r2SCAN+rVV10 run on Cs10Rb2TiPb5Sn3S4 in P-1 finished: V/N = 42.6 Å3/atom
r2SCAN meta-GGA run on ZrB8 in Cm finished: V/N = 8.2 Å3/atom
r2SCAN meta-GGA run on Ru6Si in Cmcm finished: V/N = 13.6 Å3/atom
r2SCAN+U run on Sr10Ni5O19 in Immm finished: V/N = 13.2 Å3/atom
r2SCAN meta-GGA run on Bi6IrO12 in P-1 finished: V/N = 14.8 Å3/atom
r2SCAN+rVV10 run on AgHf2Se4 in P2/m finished: V/N = 24.0 Å3/atom
r2SCAN meta-GGA run on Fe2Ni2Ir in P2/m finished: V/N = 12.0 Å3/atom
r2SCAN meta-GGA run on Nb6C in P-1 finished: V/N = 16.4 Å3/atom